DFT results

PBEsol (partly with r2SCAN force constants) + T-matrix and Boltzmann transport predicts that the point defect Zn_{Si} in zinc blende silicon carbide (q = -2, n_def = 1 × 10²⁰ cm⁻³, no scattering by free carriers) (remark: the same calculation in r2SCAN missed its lab check on dopants that give free carriers; the defect's scattering is probably a little low; may not be converged in the phonon mesh) has a reduction of the lattice thermal conductivity at 300 K of 54 % and an added thermal resistivity at 300 K of 2.4 m K/kW.
PBEsol ΔSCF on r2SCAN+rVV10 geometries predicts that a C atom (bonded to H, N and C, and to Al and Ru of the surface) of intact adsorbed pyridine on bare RuAl(110) (coverage 1.00 per nm²) (remark: its lab check passed, but had no case like this) has a core-level C 1s binding energy (from the Fermi level, calibrated to one measured line) of 285.11 eV.
RPBE on r2SCAN geometries predicts that the recoil ejection of H from the surface of initially bare Si(100), with buckled dimers (p(2×2)), then modified (added HF: 1.7 per nm²) (kick along the outward normal to the H atom, which has 1 H-Si bond to the surface and lies 0.07 Å below the highest atom, 1.18 nm² cell at 0 K) (remark: the same calculation in r2SCAN missed its lab check on differences between elements' cohesive energies) has a frozen-atom removal energy (to take neutral H far away with every atom frozen) of 3.32 eV.
DFT-PBEsol gives Pca2_1 ZrO2:(Ga,Sc) with 3.12% Ga and 3.12% Sc on the cation sublattice and 1.56% charge-compensating V_O on the O sublattice (unstressed, one Zr30GaScO63 SQS, uniform polarization inversion, SA-type oxygen displacement across the cation planes, Pbcm structure on the path) (remark: not checked against measurements) a switching barrier of 122.9 meV per formula unit, an energy of the reversed state relative to the start, with the dopants left in place of 2.2 meV per formula unit and a spontaneous polarization (half the charge switched along c) of 67.5 μC/cm².
DFT-r2SCAN predicts that an H atom (neighbours Zn at 1.67 Å (which has 3 O), Zn at 1.74 Å (3 O); nearest O at 2.83 and 2.88 Å) at an O vacancy holding one H (charge +1; as H on metal; the missing O was bonded to 1 Ga and 3 Zn; nearest metals Zn at 1.8 Å, Zn at 1.9 Å, Zn at 2.3 Å, Ga at 2.8 Å and Zn at 3.3 Å) in a-InGaZnO (In:Ga:Zn = 1:3:6) (remark: such values missed their lab check, which had only other elements; a learned potential made the glass) has a quadrupole coupling C_Q of ²H of 0.048 MHz and a field-gradient asymmetry η of 0.69.
r2SCAN+rVV10 predicts that the reaction O-H* + HfCpCl3 → O-Hf(C5H5)Cl2* + HCl (HfCpCl3 = trichloro(cyclopentadienyl)hafnium) at a full inhibitor layer of bis(dimethylamino)dimethylsilane (bound by SiMe2(NMe2)2 + H* → SiC4H12N* + C2H7N; 2.1 per nm²), less one molecule per cell, on amorphous SiO2 with 4.1 OH per nm² (1.45 nm² cell) (remark: not checked against measurements; one patch of a glass that a learned potential made; the reference layer relaxed to a lower form; the slab has a lower form) has a transition-state energy (relative to the separated reactants) of -0.01 eV, an activation barrier (from the adsorbed state) of 0.70 eV, a shift of the transition-state energy by the inhibitor (inhibited less uninhibited surface, each at its best site) of 0.40 eV, a reaction energy (from the separated reactants to the adsorbed products) of -0.36 eV and a reaction energy (from the separated reactants to the separated products) of -0.05 eV.
ωB97X-D3(BJ) predicts that gaseous C6F6⁻ (doublet, anion of: hexafluorobenzene) has a shortest C-F bond length of 1.369 Å, a longest C-F bond length of 1.390 Å, a shortest C-C bond length of 1.364 Å and a longest C-C bond length of 1.404 Å.
r2SCAN+rVV10 predicts that CH2F2 adsorbate on a fluorinated m-HfO2(-111) slab, 18.3 F atoms/nm² (molecular adsorbate, areal density 0.76 nm⁻²) (remark: the surface is metastable, as it has a lower form) has a deformation energy of the surface of 0.23 eV, a deformation energy of the adsorbate of 0.08 eV, an interaction energy of the deformed adsorbate and surface of -0.84 eV, a nonlocal dispersion term of the adsorption energy of -0.22 eV, a zero-point energy change on adsorption of 0.04 eV and a highest harmonic wavenumber of the adsorbate of 3172 cm-1.